Simulation summary

At the r²SCAN+D3(BJ) level, CaICl (C2/m) shows an average distance from I to its 3 nearest neighbors of 3.123 Å and an average distance from Cl to its 3 nearest neighbors of 2.750 Å. At the MACE-MPA-0 (machine-learned potential) level, BaBeSnO4 (Cm) (remark: without LO-TO splitting) shows a top zone-centre optical mode of 766 cm-1.